Calculated properties

ωB97M-V/SMD//B3LYP-D4 run on the aqueous cleavage of the Si-Si bond of SiH2(SiH3)-SiH3 (a cluster model of silicon) by H3PO4, 3 further explicit waters, etchant at 1 mol/L, direct path with no adduct (remark: this method missed its lab check) finished: gas-phase electronic part of the Gibbs energy barrier at 25 °C = 53.2 kJ/mol, continuum solvation part of the Gibbs energy barrier at 25 °C = 27.8 kJ/mol, zero-point part of the Gibbs energy barrier at 25 °C = -2.5 kJ/mol, thermal enthalpy part of the Gibbs energy barrier at 25 °C = -2.2 kJ/mol, entropic (-TΔS) part of the Gibbs energy barrier at 25 °C = 57.2 kJ/mol
HSE06 on r2SCAN geometries run on amorphous In-Ga-Zn oxide (In:Ga:Zn = 1:2:1), Zn atom (bonded to 5 O at 1.99 to 2.23 Å), defect-free, quenched sample 3 (remark: such values missed their lab check; a learned potential made the glass) finished: quadrupole coupling C_Q of ⁶⁷Zn = 19.9 MHz
HSE06//r2SCAN+rVV10 run on initially clean InP(110) after adsorption of 10.9 Cl atoms per nm², reaction HCl(g) → Cl(surface) + 1/2 H2(g), A = 1.47 nm² per surface cell (remark: r2SCAN+rVV10 missed its lab check on metals; a rebuilt layer, which a real surface needn't reach) finished: mean reaction energy (from zero up to this coverage) = -0.48 eV
DFT-PBEsol run on lutetium-doped wurtzite Ga0.75Sc0.25N (4.17% of cation sites), fully relaxed, single Ga34Sc12Lu2N48 SQS (remark: not checked against measurements) finished: static permittivity perpendicular to c (at fixed strain) = 11.12, static permittivity along c (at fixed strain) = 13.57
rev-vdW-DF2 on r2SCAN+rVV10 geometries run on Ta3N5 in non-crystalline form, reaction Ta-N + HF → Ta-F + H-N of one molecule with one Ta-N bond, single reaction site picked for a low TS: breaking bond 2.11 Å, first shell of attacked Ta 7 N, first shell of leaving N 3 Ta, angles to the bond at leaving atom 91° and 138° (remark: the same calculation in r2SCAN+rVV10 missed its lab check on reaction energies; a learned potential made the glass; other bonds change too; the search is unsure in glasses with a metal; the molecule splits at another bond first; the attacked bond doesn't fully break) finished: reaction energy (from the free gas and the empty glass, negative if favourable) = -0.62 eV
LC-ωPBE-D3(BJ)/SMD//B3LYP-D4 with no outer waters run on aqueous conversion of [Ni(C6H5O2)(H2O)4]⁺ (octahedral, triplet, ligand bound by 1 phenolic O and 1 phenolic OH, protonated at coordinated phenolic O) to [Ni(C6H5O2)(H2O)5]⁺ (octahedral, triplet, ligand bound by 1 phenolic O, protonated at phenolic O), balanced by liquid water; ligand, in any protonation state: catecholate (remark: not checked against measurements) finished: standard Gibbs energy change at 25 °C = 21.1 kJ/mol
r2SCAN+rVV10 run on β-Si3N4(0001) terminated with 6.0 NH2 and 6.0 NH groups per nm², reaction N-Hf(C5H5)(NMe2)2* + NH3 → N-Hf(C5H5)(NH2)(NMe2)* + HNMe2 (co-reactant's ligand exchange; following N-H* + HfCp(NMe2)3 → N-Hf(C5H5)(NMe2)2* + HNMe2; the grafted Hf is bonded to one NH of the surface), lateral cell area of 1.50 nm² finished: zero-point correction to the activation barrier (from the adsorbed state) = -0.09 eV, zero-point correction to the transition-state energy (relative to the separated reactants) = -0.02 eV, zero-point correction to the adsorption energy before reaction = 0.07 eV, zero-point correction to the reaction energy (from the separated reactants to the separated products) = 0.02 eV
ωB97X-D3(BJ) run on gaseous HfCpF2⁻, singlet, anion of: (cyclopentadienyl)difluorohafnium finished: Hirshfeld charge on the Hf atom = 0.15 e, Hirshfeld charge on the cyclopentadienyl ligand = -0.46 e, Hirshfeld charge on each F atom = -0.34 e
harmonic transition-state theory on r2SCAN+rVV10//rev-vdW-DF2 run on reaction Al(CH3)* + H* → Al* + CH4* on Al/Rh-terminated RhAl(110) (remark: the same calculation in rev-vdW-DF2 missed its lab check on barriers) finished: log10 of the forward rate constant in s⁻¹ (200 °C, per site at unit coverages) = -8.4, log10 of the forward rate constant in s⁻¹ (300 °C, per site at unit coverages) = -4.7, log10 of the forward rate constant in s⁻¹ (400 °C, per site at unit coverages) = -2.1, log10 of the backward rate constant in s⁻¹ (300 °C, per site at unit coverages) = 2.6
LAK on r2SCAN geometries run on amorphous In-Ga-Zn-O (In:Ga:Zn = 1:4:1), O vacancy (charge +1; the missing O was bonded to 1 In and 2 Ga; nearest metals Ga at 1.7 Å, In at 2.2 Å, Ga at 2.7 Å, In at 3.4 Å and Ga at 3.4 Å) (remark: not checked against measurements; a learned potential made the glass; this form is never the stable one in HSE06) finished: standard deviation of the whole ESR pattern from In, Ga and H hyperfine splittings = 115.8 mT, standard deviation of the whole ESR pattern from In, Ga and H hyperfine splittings (without the nucleus that adds most) = 60.6 mT, participation ratio of the spin (as a share of a cell of about 170 atoms) = 0.038
PBEsol on HSE06 geometries run on zincblende SiGe, Ge vacancy (V_Ge), an ordered alloy, charge -1, spin 1/2, about Cs symmetry, nucleus: Ge with 4 Si at 2.40 to 2.47 Å, 5.62 Å from the atom with the most spin (remark: a lower, rearranged state exists; the state is in doubt; the ground state is unsure; the isotropic part lacks core polarization) finished: isotropic ⁷³Ge hyperfine coupling a = -20.2 MHz, axial ⁷³Ge hyperfine coupling b (A∥ = a + 2b) = -2.47 MHz
HSE06 ΔSCF on r2SCAN+rVV10 geometries run on adsorbate-free Si(100) with buckled Si-Si dimers in a p(2×2) arrangement, N atom (in H8NSi3; bonded to 3 Si) of reacted trisilylamine (split into H8NSi3 (on Si) and H (on Si)), surface coverage 0.85 nm⁻² (remark: its lab check passed, but had no case like this; other products may be lower) finished: core-level N 1s binding energy (from the vacuum level of the adsorbate-free surface, calibrated to one measured line) = 403.32 eV
PBEsol on HSE06 geometries run on alpha-quartz silica, Cu interstitial (Cu_i), charge +2, spin 1/2, about C1 symmetry, nucleus: O with 2 Si at 1.63 to 1.66 Å, 2.44 Å from the atom with the most spin finished: isotropic ¹⁷O hyperfine coupling a = -10.8 MHz, axial ¹⁷O hyperfine coupling b (A∥ = a + 2b) = -3.94 MHz, quadrupole coupling eQVzz/h of ¹⁷O = -4.48 MHz, net spin on the atom (in its Voronoi cell) = 0.021 electrons
PBE0-D3(BJ)//ωB97X-D3(BJ) run on gas-phase reaction e + PtOF2 → PtF2 + O⁺ + 2e (remark: not checked against measurements) finished: thermochemical threshold energy at 0 K = 16.31 eV
harmonic transition-state theory on optB88-vdW//rev-vdW-DF2 run on C2H2* → 2 CH* on O-precovered Rh(111) (11.9 O/nm²), lateral cell area: 1.01 nm² (remark: the same calculation in rev-vdW-DF2 missed its lab check on clean surfaces' barriers; the layer rearranges into a higher form than its reference, and a lower one may exist; any barrier to entering the layer is left out) finished: log10 of the reaction probability per collision from the gas (300 °C, if the layer doesn't block it) = -5.4
DFT-PBEsol run on Pbcn-phase Hf0.5Zr0.5O2:W (W on 12.5% of cation sites) with compensating cation vacancies on 6.25% of cation sites, fully relaxed, single Zr14Hf12W4O64 SQS (remark: not checked against measurements) finished: shortest edge of the pseudocubic cell = 4.976 Å, middle edge of the pseudocubic cell = 5.112 Å, longest edge of the pseudocubic cell = 5.410 Å
RPBE ΔSCF on r2SCAN+rVV10 geometries run on Ru(0001) slab with H adatoms in threefold fcc sites at full monolayer coverage, C atom (in C2H3; bonded to H and C, and to 3 Ru of the surface) of reacted C2H2 (turned into C2H3 (with H from the slab, on Ru)), surface coverage 0.99 nm⁻² (remark: not checked against measurements; other products may be lower) finished: core-level C 1s binding-energy shift (relative to C bonded to H and C in gaseous C2H2, after adding the adsorbate-free surface's work function) = -2.49 eV
RPBE ΔSCF on r2SCAN+rVV10 geometries run on clean (110) surface of RuAl, O atom (bonded to H and C, and to Al of the surface; donating an H bond to O) of intact adsorbed acetylacetone (enol), surface coverage 1.00 nm⁻² (remark: not checked against measurements) finished: core-level O 1s binding-energy shift (relative to O bonded to H and C in gaseous Hacac, after adding the adsorbate-free surface's work function) = -1.47 eV
HSE06-D3(BJ)//r2SCAN+rVV10 run on fluorinated wurtzite ZnO(10-10), with 11.9 F per nm², reaction Zn* + 2 F* + 2 CH3COOH(g) → Zn vacancy + Zn(CH3COO)2(g) + 2 HF(g) at a top Zn atom (originally bonded to 4 F and 1 O), 1.34 nm² cell (remark: r2SCAN+rVV10 missed its lab check on which materials etch; the surface is metastable, as it has a lower form) finished: overall reaction energy per atom removed = 2.04 eV
HSE06 on r2SCAN geometries run on amorphous In-Ga oxide (In:Ga = 3:1), O atom (bonded to 4 In; to 3 In without the defect; 2.47 Å from the defect) at interstitial H (charge -1; as H on metal; nearest metals In at 1.8 Å, In at 2.0 Å, Ga at 2.4 Å, In at 2.9 Å and In at 3.5 Å) (remark: such values missed their lab check; a learned potential made the glass; usually not the lowest form at this charge; includes a lasting rearrangement of the glass) finished: quadrupole coupling C_Q of ¹⁷O = 3.61 MHz
DFT (r2SCAN) run on HZO [Pc], H interstitial (H_i), polar orthorhombic phase, alternating Hf/Zr (001) layers, charge state +1 (remark: such values missed their lab check) finished: initial-state O 1s binding-energy shift from the perfect crystal (one atom 1.0 Å from the defect's centre) = 1.85 eV, initial-state O 1s binding-energy shift from the perfect crystal (one atom 2.0 Å from the defect's centre) = 0.27 eV, initial-state O 1s binding-energy shift from the perfect crystal (one atom 2.2 Å from the defect's centre) = 0.18 eV, initial-state O 1s binding-energy shift from the perfect crystal (mean over 3 atoms 2.5 Å from the defect's centre) = 0.14 eV, initial-state O 1s binding-energy shift from the perfect crystal (one atom 2.7 Å from the defect's centre) = 0.15 eV, initial-state O 1s binding-energy shift from the perfect crystal (one atom 3.0 Å from the defect's centre) = 0.09 eV
r2SCAN-D4//ωB97X-D3(BJ) run on gas-phase dissociative electron attachment e⁻ + AcOEt → CH3C(O)OCH2 + CH3⁻, parent molecule: ethyl acetate (remark: not checked against measurements; a structure keeps a stray imaginary mode) finished: thermochemical threshold energy at 0 K = 3.55 eV
r2SCAN on HSE06 geometries run on bixbyite In2O3 [Ia-3], Ti on In's site next to interstitial O, charge 0, spin 1/2, on the In site with 6 O at a mean 2.19 Å, about C1 symmetry, nucleus: O with 1 Ti at 2.10 Å, 3 In at 2.12 to 2.23 Å and 1 O at 2.40 Å, 2.4 Å from the atom with the most spin (remark: this charge is never the stable one; in a test radical the isotropic part was over 25% off the all-electron value) finished: isotropic ¹⁷O hyperfine coupling a = -12.6 MHz, axial ¹⁷O hyperfine coupling b (A∥ = a + 2b) = -6.61 MHz
TASK run on interstitial H in the Si4O5N2/Si(001) interface region, distance to interface 1 = 0.5 Å, in a-Si4O5N2, CN(Si) = 1 at q = +1, CN(Si) = 1 at q = -1 (remark: one site in one model; includes a wider rearrangement of the stack; a lower state of another sort isn't counted; the H stays a proton, with its electrons on the stack's own atoms; not converged with the cell's size; the same calculation in HSE06 missed its lab check) finished: effective correlation energy U (charge 0) = -1.33 eV
HSE06+D3(BJ)//r2SCAN+rVV10 run on a 2-atom Cu cluster on bare MgO(100), lowest form found, unreacted with the surface (remark: the same calculation in r2SCAN+rVV10 missed its lab check) finished: binding energy per atom against isolated adatoms (positive if bound) = 0.69 eV, energy to detach one atom as an isolated adatom = 1.39 eV, binding energy per atom against free atoms (positive if bound) = 1.80 eV
r2SCAN-D4//ωB97X-D3(BJ) run on F atom loss from gaseous TeF2 to form TeF (remark: not checked against measurements) finished: bond dissociation energy at 0 K = 3.66 eV
DFT (r2SCAN) run on silicon-doped ZrO2, monoclinic P21/c polymorph, 6.25% cation-site doping, in-plane lattice fixed to the polar phase's (001) plane at +1% biaxial strain, most stable orientation of this phase, one Zr30Si2O64 special quasirandom structure (remark: not checked against measurements) finished: shortest edge of the pseudocubic cell = 5.110 Å, middle edge of the pseudocubic cell = 5.205 Å, longest edge of the pseudocubic cell = 5.382 Å
one-shot HSE06 on r2SCAN+rVV10 orbitals and geometries run on freestanding Al2O3 thin film with (010) surfaces and 12 cation layers derived from the bulk θ structure (C2/m), pristine surface, indexed using lattice parameters 11.8, 2.9 and 5.6 Å (remark: not checked against measurements) finished: surface energy (mean of both faces) = 1.87 J/m², energy relative to the bulk α (corundum, R-3c) phase = 356.6 meV per cation, energy of the crystal that it was cut from relative to the bulk α (corundum, R-3c) phase = 45.1 meV per cation
CCSD(T)//ωB97X-D3(BJ) run on electron-impact cracking of SiHCl3 gas to SiHCl2⁺ + Cl + 2e⁻ (remark: not checked against measurements) finished: thermochemical threshold energy at 0 K = 12.50 eV
ωB97M-V//ωB97X-D3(BJ) run on unimolecular decomposition CH2I⁻ → H⁻ + CHI in vacuum (remark: not checked against measurements; a ground state's spin is unsure) finished: dissociation energy at 0 K = 4.78 eV
DD-PBE0 run on a-In-Ga-Zn-O (In:Ga:Zn = 5:1:6) containing an O_i defect, at a site where it rests at charge 0 as a peroxide ion, with O bonded to Zn at 2.05 Å, Zn at 2.16 Å, In at 2.22 Å, and O bonded to Zn at 1.94 Å, Zn at 2.24 Å, In at 2.32 Å, Zn at 2.46 Å (remark: a learned potential made the glass; not checked against measurements, and a related check on crystals missed; one site in one model) finished: transition level below conduction band (0/-2) = 1.01 eV, transition level above valence band (0/-2) = 1.85 eV
DFT (LDA) run on Hf0.5Zr0.5O2 (polar orthorhombic, No. 29) doped with Gd and Nb on 12.5% and 12.5% of the cation sites respectively, fully relaxed, single Hf12Zr12Gd4Nb4O64 SQS (remark: not checked against measurements; uncertain, as one strain is very soft) finished: Hill bulk modulus = 211 GPa, Hill shear modulus = 104 GPa